r2SCAN+rVV10 predicts that the ligand transfer F* + Hhfac → hfac* + HF, which hands hfac to a top Ga atom (originally bonded to 5 F) on fivefold-coordinated site on GaF₃(011̄2) (2.01 nm² slab cell) has a O-Ga distance at the transition state (a bond that the reaction forms) of 1.91 Å, a H-F distance at the transition state (a bond that the reaction forms) of 0.97 Å, a H-O distance at the transition state (a bond that the reaction breaks) of 1.49 Å, a F-Ga distance at the transition state (a bond that the reaction breaks) of 2.21 Å and a lower bound on the transition state's imaginary frequency of 124 cm-1.